Computed values

Task: estimate the hybrid DFT (HSE06) result for MoN2 (molybdenum dinitride) (space group #194) (-2.4% uniaxial strain along [11-20]).
Answer: theoretical E_g (direct) 1.716 eV

Task: estimate the hybrid DFT (HSE06) result for GaAlBP3 (space group #44) (on the lattice of GaAlBAs3).
Answer: theoretical E_g (direct) 1.853 eV

Q: What does DFT (r2SCAN) give for ordered Ge0.125Si0.875 (space group #156) (-0.5% biaxial strain in the (10-10) plane)?
A: The theoretical E_g (direct) is 1.140 eV.

Task: estimate the vdW-DF-cx result for Mg2GeO4 (magnesium orthogermanate) (space group #74).
Answer: theoretical E_g (direct) 3.201 eV
Experiment gives Mg2GeO4 (spinel, Fd-3m) an optical gap of 5.1 eV (film, spectroscopic ellipsometry).

Q: What does hybrid DFT (HSE06) give for ordered Mg1.5Zn0.5SiO4 (space group #164)?
A: The theoretical E_g (direct) is 6.100 eV.

Task: estimate the DFT (r2SCAN) result for 2H-aluminum nitride (+3% shear strain between [1-100] and [11-20]).
Answer: theoretical E_g (direct) 4.929 eV
In experiments on unstrained AlN (wurtzite, P63mc), the band gap is 6.0 eV (300 K).

Q: What does SCAN give for NaZn2GaO4 (space group #121) (+2% biaxial strain in the (110) plane)?
A: The theoretical E_g (direct) is 1.997 eV.

Q: What does GLLB-SC give for SrPbSe2 (space group #166) (on the lattice of BaPbSe2)?
A: The theoretical E_g (direct) is 2.874 eV.

Q: What does B1WC give for Zn2Ga3ScO8 (space group R-3m) (on the lattice of Zn2Ga3AlO8)?
A: The theoretical E_g (direct) is 4.567 eV.

Task: estimate the hybrid DFT (HSE06) result for NaInSnO4 (space group #82) (on the lattice of NaInGeO4).
Answer: theoretical E_g (direct) 3.528 eV

Q: What does DFT (PBEsol) give for rock-salt CaO (space group Fm-3m) (+3% uniaxial strain along [110])?
A: The theoretical E_g (direct) is 3.836 eV.
Measurements on unstrained CaO (NaCl structure, Fm-3m) find a smallest direct gap of 6.88 eV (2 K, at X).

Q: What does HISS give for InHBr (space group #71)?
A: The theoretical E_g (direct) is 2.301 eV.

Q: What does LAK give for Cd5S3Te2 (space group I-4m2)?
A: The theoretical E_g (direct) is 1.129 eV.

Task: estimate the MS0 result for LiAgHgSiSe3Te (space group P1).
Answer: theoretical E_g (direct) 0.973 eV

Q: What does DFT (r2SCAN) give for AgAuCuSbS4 (space group #16)?
A: The theoretical E_g (direct) is 0.865 eV.

Q: What does GW (G0W0 from PBE) give for AuC2N3 (space group Cmcm) (+1.2% biaxial strain in the (001) plane)?
A: The theoretical E_g (direct) is 4.222 eV.